Calculated properties

When an O atom (bonded to 2 In and 2 Zn; 3.38 Å from the defect) at an O vacancy (charge +2; the missing O was bonded to 3 In and 1 Ga; nearest metals In at 2.0 Å, In at 2.2 Å, Ga at 2.4 Å, In at 2.8 Å and Zn at 3.6 Å) in a-InGaZnO4 (low density, 4.75 g/cc) is calculated with HSE06 on r²SCAN geometries (remark: such values missed their lab check; a learned potential made the glass; includes a lasting rearrangement of the glass), the NQCC C_Q for ¹⁷O is 3.76 MHz.